Computed values

## ScBa2RaS4Cl (I4/mcm)
DFT (r2SCAN) results
formation energy from the elements: -2.44 eV atom⁻¹

## FeMn2S3 (P6322)
DFT (r2SCAN) results
maximum on-site magnetic moment: 4.21 μB
magnetisation μ0M: 0.00 T
energy of the lowest non-ferromagnetic order relative to the ferromagnetic state: -191 meV per magnetic atom

## IrNdP (I41md)
DFT (r2SCAN) results
remark: 4f moments left out
net magnetic moment μ: 0.00 μB/atom

## BiGeF5 (P21)
DFT (PBE) results
formation energy from the elements: -2.27 eV atom⁻¹

## Co2Hf3Si3 (Cmcm)
DFT (r2SCAN) results
remark: the magnetic order is undecided
maximum on-site magnetic moment: 0.67 μB
magnetisation μ0M: 0.13 T
Fermi-level spin polarization magnitude: 24 %
energy of the lowest non-ferromagnetic order relative to the ferromagnetic state: 1 meV per magnetic atom

## FeBaLiSe3 (C2/m)
r2SCAN+rVV10 results
average volume per atom: 25.1 Å^3/atom

## Al9Mn6Cr2Ce2 (R-3m)
DFT (r2SCAN) results
formation energy from the elements: -0.24 eV atom⁻¹

## Heusler Ru2NbGa (Fm-3m)
DFT (r2SCAN) results
ρ_calc: 10.38 g/cm3
energy relative to competing phases: -202 meV per atom
atomization energy per atom: 6.04 eV atom⁻¹
density of states at the Fermi level: 0.044 per eV per atom

## ordered ZnTe0.75Se0.25 (P-4m2)
r2SCAN+rVV10 results
net magnetic moment μ: 0.00 μB/atom

## MoScB3 (I41/amd)
DFT (r2SCAN) results
formation energy from the elements: -0.73 eV atom⁻¹

## Mg(NO3)2·2H2O (P21/c)
r2SCAN+rVV10 results
ρ_calc: 2.20 g/cm3
energy relative to competing phases: -11 meV per atom
atomization energy per atom: 3.95 eV atom⁻¹
measured: density = 2.0256 g/cm³ (298 K)

## CdAsO2Cl (P1)
a learned potential, on a structure that the potential relaxed and DFT didn't results
mean atomic volume of the structure optimised with a machine-learned potential and not with DFT: 17.82 Å^3/atom
ΔEf with both energy and relaxation from an ML potential instead of DFT: -1.383 eV atom⁻¹
MLP-predicted formation energy with respect to competing phases for a structure relaxed by the MLP only, without DFT: 7 meV per atom

## InBa2BSe5 (Pm)
DFT (r2SCAN) results
formation energy from the elements: -1.36 eV atom⁻¹

## Bi2Se2S (Pnma)
hybrid DFT (HSE06) results
computed energy gap: 1.59 eV

## SnSrBa (Pnma)
DFT (PBE) results
ρ_calc: 4.55 g/cm3
atomization energy per atom: 2.87 eV atom⁻¹
density of states at the Fermi level: 0.01 per eV per atom

## ZnCdPN3 (P21)
HSEsol results
net magnetic moment μ: 0.00 μB/atom

## CuLuS2 (Pnma)
DFT (PBE) results
ρ_calc: 6.28 g/cm3
energy relative to competing phases: 6 meV per atom
atomization energy per atom: 4.79 eV atom⁻¹

## NiZnF5 (C2/c)
r2SCAN+U results
ρ_calc: 4.47 g/cm3
energy relative to competing phases: 31 meV per atom

## AlLuRbF7 (Cmcm)
DFT (r2SCAN) results
net magnetic moment μ: 0.00 μB/atom

## ZnNa2Se2 (Ibam)
r2SCAN+rVV10 results
ρ_calc: 3.87 g/cm3
energy relative to competing phases: 8 meV per atom
atomization energy per atom: 2.97 eV atom⁻¹

## SbS2ClF6 (P1)
rev-vdW-DF2 results
net magnetic moment μ: 0.00 μB/atom

## MgB2C2 (Imm2)
DFT (r2SCAN) results
formation energy from the elements: -0.17 eV atom⁻¹

## V4Li3O8 (C2/m)
r2SCAN+U results
average volume per atom: 9.5 Å^3/atom

## TaCI (Pmmn)
r2SCAN+rVV10 results
average volume per atom: 22.8 Å^3/atom